First-principles data

compound; symmetry; system; theory; remark; ⁹¹Zr Fermi contact term A_iso [MHz]
monoclinic ZrO2; P21/c; point defect C_{O}, charge +1, spin 1/2, on the O site with 3 Zr at a mean 2.09 Å, about C1 symmetry, nucleus: Zr with 7 O at 2.04 to 2.31 Å, 3.22 Å from the atom with the most spin; HSE06; "this charge is never the stable one; the isotropic part is numerically unsure by about 3 MHz; the isotropic part lacks core polarization"; -11.9
HfZrO4; Pc; vacancy of O next to a vacancy of O, polar orthorhombic phase, Hf and Zr in alternate (001) planes, charge +1, spin 1/2, on the O site with 1 Hf and 2 Zr at a mean 2.11 Å and the O site with 2 Hf and 2 Zr at a mean 2.19 Å, about C1 symmetry, nucleus: Zr with 6 O at 2.10 to 2.21 Å, with the most spin; r2SCAN on HSE06 geometries; "the isotropic part is numerically unsure by about 3 MHz; the isotropic part lacks core polarization; in a test radical the isotropic part was over 25% off the all-electron value"; -103